formula; symmetry; system; functional; remark; result
ZrPtS₂Se₂; Pm; -; MS2; -; hole mass (harmonic mean over directions) 0.734 m_e
chalcopyrite copper gallium telluride; -; neutral Teᵢ, pure-element reservoirs, 32-atom supercell; PET-OMat-S+D3(BJ) (machine-learned potential); -; formation energy 2.28 eV
Ta₂NbC₃ (001); Immm; t_film = 9.4 Å; LDA; -; work function 4.09 eV
SnBiSbTe₄; R3m; neutral Teᵢ, pure-element reservoirs, 28-atom supercell; r²SCAN+rVV10; doubtful: it includes the strain energy of another functional's geometry; formation energy 1.94 eV
TeSe₅; P1; -; WC; doubtful: it includes the strain energy of another functional's geometry; energy of mixing from Te and Se in the P3121 structure -6.970 meV/atom
Cd₃Se₂Te; P3m1; Bi_{Te}, substitution level 1/4; PW91; doubtful: the moment doesn't fit the electron count, so bands are partly filled on this k-mesh; "net spin moment of the cell 0.667 μB; largest spin moment on one atom 0.357 μB"
MnCu (112̄0); R3̄m; t_film = 6.4 Å; GGA-PBE; not the ground state; magnetic moment 1.86 μB per atom
delta′-dititanium nitride (100); -; t_film = 10.3 Å; PW91; -; density of states at the Fermi level 0.790 states/eV per atom
NbSiC₂; R3m; Al_{Si}, substitution level 1/7; GGA-PBE; doubtful: it includes the strain energy of another functional's geometry; substitution energy -0.37 eV
InGaAlP₃; Cm; neutral Al_{P} (next to 2 Al, 1 Ga and 1 In), pure-element reservoirs, 36-atom supercell; SevenNet-l3i5 (machine-learned potential); -; formation energy 2.50 eV
NiAuSn₈; C222; -; LDA; -; "density of states within about 0.2 eV of the Fermi level 0.381 states/eV per atom; shear modulus (Hill average) 26.97 GPa; Young's modulus (Hill average) 71.72 GPa"
Sn₄Se₅S₃; Cm; atomically thin sheet, 1 ML; r²SCAN+D3(BJ)-ATM; doubtful; ionization energy 6.43 eV
AuAlGa; F4̄3m; -; GGA-PBEsol; -; "elastic constant C44 40.24 GPa; Poisson's ratio (Hill average) 0.375; longitudinal speed of sound in a polycrystal 4.023 km/s; transverse speed of sound in a polycrystal 1.800 km/s; elastic Debye temperature 230.0 K"
sodium lanthanum tungstate; C2; neutral V_{W} (site 1 of 2), 24 atoms per supercell; vdW-DF-cx; -; "net spin moment of the cell 2 μB; largest spin moment on one atom 0.480 μB"
Ba₂ZrSnO₆; Fm3̄m; -; MACE-MPA-0 (machine-learned potential); -; formation energy -2.88 eV per atom
monoclinic InGaO3; C2/m; (100) surface, 12.7 Å film; GGA-PBEsol; -; surface energy 0.50 J/m²
W₆C₅ (010); C2/m; t_film = 4.6 Å; GGA-PBEsol; -; "mean distance to the nearest neighbour 2.122 Å; distance between the film's outermost nuclei 3.122 Å; shortest distance between two atoms 2.089 Å"
Zn₂PBr; R3m; neutral V_{Br}, pure-element reservoirs, 28-atom supercell; PBE+D3; -; formation energy 3.53 eV
Ba2SrTi3O9; Amm2; N substituting for O (site 3 of 5), 5.56% N; AM05; -; "net spin moment of the cell 1 μB; largest spin moment on one atom 0.522 μB"
Cu₃Se₂; Cmm2; Br_{Se} (8-fold site), substitution level 1/12; GGA-PBEsol; -; density of states within about 0.4 eV of the Fermi level 0.439 states/eV per atom
BAlN₂; P3m1; -; HSE; -; theoretical band gap 5.45 eV
Zn₄Sn₂SiGeO₁₂; R3; -; MACE-MPA-0+D3(BJ) (machine-learned potential); -; formation energy -1.86 eV per atom
Hg₂ZnSeTe₂ (100); Imm2; t_film = 8.8 Å; LDA; -; surface energy 0.32 J/m²
CuInP2Se6; P-31c; sheet, 1 layer; PBEsol+D3(BJ); doubtful: it includes the strain energy of another functional's geometry; formation energy -0.02 eV per atom